DFT results

B2GP-PLYP-D3(BJ)//ωB97X-D3(BJ) gives the gas-phase dissociative ionization e⁻ + CF3CHFCF3 → i-C3F7⁺ + H + 2 e⁻ (parent molecule: 1,1,1,2,3,3,3-heptafluoropropane) (remark: this method's mean absolute error is over its lab check's limit) a thermochemical threshold energy at 0 K of 14.32 eV.

B2GP-PLYP-D3(BJ)//ωB97X-D3(BJ) gives the gas-phase dissociative electron attachment e⁻ + Si(SiMe3)Cl2 → Si(SiMe3)Cl + Cl⁻ (remark: not checked against measurements) a thermochemical threshold energy at 0 K of 0.25 eV.

B2GP-PLYP-D3(BJ)//ωB97X-D3(BJ) gives the gas-phase dissociative ionization e⁻ + Si(OMe)(OEt) → Si(OEt)⁺ + OCH3 + 2 e⁻ (remark: not checked against measurements) a thermochemical threshold energy at 0 K of 10.78 eV.

B2GP-PLYP-D3(BJ)//ωB97X-D3(BJ) gives the gas-phase dissociative electron attachment e⁻ + SeCl(OiPr) → Se(OiPr)⁻ + Cl (remark: not checked against measurements) a thermochemical threshold energy at 0 K of 0.79 eV.

PBE0-D3(BJ)//ωB97X-D3(BJ) gives the electron-attachment-induced cleavage of vapor-phase CoCl<sub>2</sub>(AsH<sub>3</sub>) into neutral CoCl(AsH<sub>3</sub>) and the atomic chlorine anion (remark: not checked against measurements) a thermochemical threshold energy at 0 K of 0.08 eV.

B2GP-PLYP-D3(BJ)//ωB97X-D3(BJ) gives electron-impact ion-pair formation from gas-phase SiH<sub>3</sub>OO giving rearranged SiH<sub>3</sub>O⁺ and O⁻ (parent molecule: silylperoxyl radical) (remark: not checked against measurements) a thermochemical threshold energy at 0 K of 7.25 eV.

B2GP-PLYP-D3(BJ)//ωB97X-D3(BJ) gives the gas-phase dissociative ionization e⁻ + SiFBrI → SiFI + Br⁺ + 2 e⁻ (remark: not checked against measurements) a thermochemical threshold energy at 0 K of 13.85 eV.

CCSD(T)//ωB97X-D3(BJ) gives the gas-phase dissociative electron attachment e⁻ + butyrolactone → C4H5O2 (SMILES O=C1[CH]CCO1) + H⁻ (parent molecule: γ-butyrolactone) (remark: not checked against measurements) a thermochemical threshold energy at 0 K of 3.33 eV.